crystal & system & functional & remark & isotropic hyperfine coupling to arsenic-75 [MHz] & ⁷⁵As anisotropic hyperfine constant b (A∥ = a + 2b) [MHz] \\
\hline
cubic gallium monoarsenide & complex formed by Ga-site Be and antisite As on the Ga sublattice, charge 0, spin 1/2, about Cs symmetry, nucleus: As with 3 Ga at 2.46 to 2.47 Å and 1 As at 2.58 Å, with the most spin & HSE06 hybrid DFT & the isotropic part lacks core polarization; in a test radical the isotropic part was over 25% off the all-electron value & 258 & 68.3 \\